Q: What does r2SCAN give for rhombohedral HgCd₃SeTe₃ (R3m, no. 160)?
A: The enthalpy of formation is -0.49 eV atom⁻¹.

Q: What does LDA give for KZnAs (P-6m2)?
A: The enthalpy of formation is -0.43 eV atom⁻¹.

Task: estimate the PBEsol result for monoclinic RbCdIrBr₄Cl₂ (C2, no. 5).
Answer: enthalpy of formation -0.99 eV atom⁻¹

Q: What does PET-MAD-S 1.6 (machine-learned potential) give for tetragonal CdGa₂SnAs₄ (I4̄2m, no. 121)?
A: The enthalpy of formation is -0.30 eV atom⁻¹.

Task: estimate the r2SCAN result for orthorhombic La₂GaSi₂ (Immm, no. 71).
Answer: enthalpy of formation -0.68 eV atom⁻¹

Task: estimate the MS-B86bl result for monoclinic CaMgLuWO₆ (Cm, no. 8) (remark: doubtful: the cell isn't fully relaxed).
Answer: enthalpy of formation -2.51 eV atom⁻¹

Task: estimate the r2SCAN result for tetragonal Ti₆Ru₂CoNiCu₂ (I4mm, no. 107).
Answer: enthalpy of formation -0.40 eV atom⁻¹

Task: estimate the PET-OMat-S (machine-learned potential) result for AuGeP (R3m).
Answer: enthalpy of formation 0.21 eV atom⁻¹

Q: What does rev-vdW-DF2 give for Sc4Zr (I4/m)?
A: The enthalpy of formation is 0.02 eV atom⁻¹.

Q: What does PET-OMat-S (machine-learned potential) give for hexagonal SrZnSi (P6₃/mmc, no. 194)?
A: The enthalpy of formation is -0.43 eV atom⁻¹.

Task: estimate the PBEsol+D3(BJ) result for orthorhombic Hg₅SeTe₄ (Imm2, no. 44).
Answer: enthalpy of formation -0.03 eV atom⁻¹

Q: What does HSE06 give for hexagonal Zr₃IrRh₂Zn₃ (P6̄2m, no. 189)?
A: The enthalpy of formation is -0.72 eV atom⁻¹.

Q: What does BEEF-vdW give for La3CuN3 (P4/mmm)?
A: The enthalpy of formation is -1.12 eV atom⁻¹.

Task: estimate the r2SCAN+SOC result for TiW2Pt2Al3 (P4mm).
Answer: enthalpy of formation -0.43 eV atom⁻¹

Task: estimate the RPA@r2SCAN result for tetragonal MgZnO₂ (P4̄m2, no. 115).
Answer: enthalpy of formation -2.33 eV atom⁻¹

Q: What does r2SCAN+rVV10 give for rhombohedral SnSi₆C₂Ge₅ (R3m, no. 160)?
A: The enthalpy of formation is 0.26 eV atom⁻¹.

Task: estimate the LDA result for rhombohedral Ta₂V₃Cu (R3̄m, no. 166).
Answer: enthalpy of formation -0.02 eV atom⁻¹

Q: What does rVV10 give for W2TiMoS8 (P3m1)?
A: The enthalpy of formation is -1.01 eV atom⁻¹.

Q: What does LDA give for Sc4RuAg3 (P4/mmm)?
A: The enthalpy of formation is -0.44 eV atom⁻¹.

Q: What does MACE-MPA-0 (machine-learned potential) give for ScZrTi2Bi2 (I4mm)?
A: The enthalpy of formation is -0.35 eV atom⁻¹.

Task: estimate the r2SCAN+SOC result for Ti6ZnSi (P-6m2).
Answer: enthalpy of formation -0.32 eV atom⁻¹

Task: estimate the r2SCAN result for monoclinic NaScSTe (Cc, no. 9).
Answer: enthalpy of formation -1.61 eV atom⁻¹

Q: What does SevenNet-l3i5 (machine-learned potential) give for tetragonal Ni₄AuIn₃ (P4/mmm, no. 123) (remark: doubtful: it relaxed to a cell whose proportions differ from the given one's by over 8%)?
A: The enthalpy of formation is -0.09 eV atom⁻¹.

Task: estimate the r2SCAN result for Sc2TiInO (P4/mmm).
Answer: enthalpy of formation -1.49 eV atom⁻¹

Task: estimate the r2SCAN result for tetragonal BaCaSi₄ (I4̄m2, no. 119).
Answer: enthalpy of formation -0.37 eV atom⁻¹

Task: estimate the r2SCAN result for YZr2Al (P4/mmm).
Answer: enthalpy of formation -0.19 eV atom⁻¹

Task: estimate the PET-MAD-S 1.6 (machine-learned potential) result for tetragonal InGa₃N₄ (P4̄m2, no. 115).
Answer: enthalpy of formation -0.50 eV atom⁻¹

Q: What does LAK give for tetragonal ZrRuNiSi₂ (I4̄m2, no. 119)?
A: The enthalpy of formation is -0.78 eV atom⁻¹.

Task: estimate the LDA result for orthorhombic MnPd₅ (Cmmm, no. 65).
Answer: enthalpy of formation -0.06 eV atom⁻¹

Task: estimate the PBEsol result for monoclinic Li₂CaI₄ (C2/m, no. 12).
Answer: enthalpy of formation -1.55 eV atom⁻¹

Q: What does rVV10 give for tetragonal Ba₂Au₂CoO₂Se₂ (I4/mmm, no. 139) (remark: doubtful: it includes the strain energy of another functional's geometry)?
A: The enthalpy of formation is -1.20 eV atom⁻¹.

Task: estimate the r2SCAN+D3(BJ) result for cubic MgTlBi (F4̄3m, no. 216).
Answer: enthalpy of formation -0.13 eV atom⁻¹